Calculated properties

With BEEF-vdW, we obtain for orthorhombic ordered Sc₀.₆₂₅Ga₀.₃₇₅N [Immm, #71] (constrained to the Sc₅Al₃N₈ lattice) a calculated smallest valence-to-conduction band gap at the same k-point of 0.712 eV.